First-principles data

Within PBEsol on r2SCAN+rVV10 geometries, a substrate-free ZrO2 film with a thickness of 8 cation layers, cut parallel to the (011) plane of the polar Pca21 crystal (polar axis c, at -1.5% biaxial strain, bare) (remark: not checked against measurements) is found to have a bulk energy difference ΔE (equally strained parent crystal minus unstrained monoclinic P21/c) of 63.0 meV per cation.